DFT results

When an O atom (bonded to 2 In and 1 Ga; 3.93 Å from the defect) at an O vacancy holding one H (charge -1; as H on metal; the missing O was bonded to 1 Ga and 2 Zn; nearest metals Zn at 1.9 Å, Ga at 2.0 Å, Zn at 2.1 Å, Ga at 2.6 Å and Zn at 2.9 Å) in glassy InGaZnO$_4$ is calculated with r2SCAN (remark: such values missed their lab check; a learned potential made the glass; metals trap two of the electrons, and in HSE06 such forms are almost never as stable as charge +1; includes a lasting rearrangement of the glass), the C_Q (e²qQ/h) of ¹⁷O is 5.68 MHz and the quadrupolar asymmetry is 0.48.